formula & space group & method & result \\
\hline
MgCd4S3Se2 & R3m & r2SCAN+D3(BJ) & formation energy -0.96 eV/atom \\
Sr3ZnTaNbO9 & P3m1 & DFT-HSE06 & calculated band gap 4.67 eV \\